Simulation summary

compound, symmetry, theory, remark, formation enthalpy [eV atom⁻¹]
cubic ordered LaIn0.5Ga0.5, Fm-3m, GGA-PBEsol, -, -0.52
triclinic Ir4Pt4CuNi5, P-1, PET-OMat-S (machine-learned potential), -, 0.00
orthorhombic TiW, Cmme, PET-OMAD-S (machine-learned potential), -, 0.02
Na4OI2, I4/mmm, GGA-PBEsol, -, -1.37
monoclinic NbMo4SSe9, Cm, rVV10, -, -0.67
tetragonal YAgTe2, P-421m, BEEF-vdW, -, -0.93
monoclinic MgPdAuZn5, C2/m, GGA-PBEsol, -, -0.26
monoclinic LiPoO2Br, P21/m, r²SCAN+rVV10, -, -1.46
monoclinic Zr2RhAu6, C2/m, GGA-PBEsol, -, -0.48
monoclinic IrPt3Si4, Pm, HSE, doubtful: it includes the strain energy of another functional's geometry, -0.86
orthorhombic Y8C2Bi3Sb, Amm2, r²SCAN+SOC, doubtful: it includes the strain energy of another functional's geometry, -0.88
tetragonal Ba3SiO, I4/mcm, LAK, doubtful: it includes the strain energy of another functional's geometry, -1.34
rhombohedral ordered Sr2.5Ca1.5NiS6, R32, GGA-PBEsol, -, -1.53
rhombohedral Cr2HfVN4, R3m, PET-OMat-S (machine-learned potential), -, -0.91
rhombohedral Co5Cu2, R-3m, r²SCAN+rVV10, doubtful: it includes the strain energy of another functional's geometry, 0.06
trigonal CaYCu2Ge2, P-3m1, HSE, doubtful: it includes the strain energy of another functional's geometry, -0.62
tetragonal TaPtZn2, P4mm, GGA-PBEsol, -, -0.33
monoclinic LaY5P2As4, C2/m, GGA-PBEsol, -, -1.59
monoclinic In3PAsSb, Pm, r²SCAN, -, -0.30
Y2SnS, I41/amd, vdW-DF2, -, -1.38
In2Al3As4Sb, Imm2, GGA-PBEsol, -, -0.26
monoclinic FrNa2LiCu2P2, C2/m, BEEF-vdW, doubtful: it includes the strain energy of another functional's geometry, -0.37
monoclinic AgCdGaTe3, Cm, r²SCAN, -, -0.39
orthorhombic Ag2SiSeTe2, Cmc21, r²SCAN, -, -0.15
Ba4SSe3, R-3m, r²SCAN+D4, -, -2.41
Mg5Zn4Al4, I4/m, GGA-PBEsol, -, -0.03
tetragonal SrRhGe3, I4mm, r²SCAN, -, -0.60
triclinic ordered Sn0.5Ge0.5Te1.5S0.5, P1, PET-MAD-S 1.6+D3(BJ) (machine-learned potential), -, -0.18
tetragonal Pb4SnSe2Te3, I4mm, HSE, -, -0.46
orthorhombic Sr2NiRu3Ge4, C222, SOGGA, -, -0.50
monoclinic ordered Al0.75In0.25Se, Cm, r²SCAN+D3(BJ), -, -0.77
orthorhombic ZrTiN, Pmmn, MACE-MPA-0 (machine-learned potential), -, -1.25